Calculated properties

r2SCAN+rVV10 predicts that a shorted capacitor of tetragonal (P4mm) BaTiO3 (001) between V(001) electrodes (16 cation planes thick, ending in TiO2 below and BaO above, bcc V strained to fit the film, abrupt single-domain model, polarized away from the top interface, at the interface that the polarization points toward) (remark: not checked against measurements; the electrode is strained by up to 5.9%) has an areal density of contacts between barium in the film and vanadium in the electrode of 25.4 per nm², a smallest interatomic separation between film-side Ba and electrode-side V of 4.40 Å and a ⟨d⟩ of Ba(film)–V(electrode) contacts of 4.40 Å.
r2SCAN+rVV10 gives a short-circuited thin-film capacitor of (001)-oriented P4mm BaTiO₃ contacted by the VO₂ planes of two SrVO₃(001) electrodes (17 cation planes thick, ending in BaO, cubic perovskite SrVO3 strained to fit the film, abrupt single-domain model, at the interface that the polarization points toward) (remark: not checked against measurements) an areal density of contacts between barium in the film and vanadium in the electrode of 25.4 per nm², a smallest interatomic separation between film-side Ba and electrode-side V of 3.43 Å, a ⟨d⟩ of Ba(film)–V(electrode) contacts of 3.43 Å, an areal density of contacts between barium in the film and strontium in the electrode of 6.4 per nm², a smallest interatomic separation between film-side Ba and electrode-side Sr of 3.83 Å and an average length of interfacial contacts between Ba atoms of the film and Sr atoms of the electrode of 3.83 Å.